Ag diffusion along the Σ3 (111)[1-10] symmetric tilt grain boundary in bcc Mo was studied in r2SCAN (remark: this method missed its lab check), where its Ag_Mo–V_Mo pair migration barrier along [1-10] equals 1.42 eV, its Ag_Mo–V_Mo pair migration barrier along [11-2] equals 1.42 eV, its E_m of the Ag interstitial/interstitialcy along [1-10] equals 1.31 eV and its E_m of the Ag interstitial/interstitialcy along [11-2] equals 1.31 eV.